First-principles data

crystal & space group & case & functional & remark & highest phonon wavenumber at q = 0 (without LO–TO splitting) [cm^-1] \\
\hline
ZrCo$_3$B & No. 221 & fixed ZrRh$_3$B cell & HSE06 & without LO-TO splitting & 546 \\
LaTi$_2$GaC & No. 123 & - & PBEsol & without LO-TO splitting & 542 \\
MgTaPd$_6$ & No. 123 & - & HSE06 & without LO-TO splitting & 240 \\
In$_5$Ga$_2$Sb$_3$As$_4$ & No. 160 & -3.6% strain applied along the [0001] axis & r²SCAN & without LO-TO splitting & 257 \\
LaCd5 & P6/mmm & - & PET-OMat-S (machine-learned potential) & without LO-TO splitting & 175 \\
MnMgC$_2$O$_6$ & No. 148 & - & HISS & without LO-TO splitting & 1531 \\
NbIrCo$_2$ & No. 123 & +0.8% equibiaxial strain in (110) & PET-OMat-S (machine-learned potential) & without LO-TO splitting & 220 \\
ZrHfSn & P4/nmm & - & PET-MAD-S 1.6 (machine-learned potential) & without LO-TO splitting & 187 \\
MoRu$_5$ & No. 189 & - & PBEsol & without LO-TO splitting & 244 \\
Hf$_2$Mo & No. 63 & +1% strain applied along the [010] axis & MACE-MPA-0 (machine-learned potential) & without LO-TO splitting & 148 \\
Si5GeSn4 & R3m & - & GFN1-xTB (tight binding) & without LO-TO splitting & 481 \\
Mn$_2$CoGa & No. 216 & - & HSE06 & doubtful: the run may have ended in a false, metastable or unconverged electronic or spin state; without LO-TO splitting & 243 \\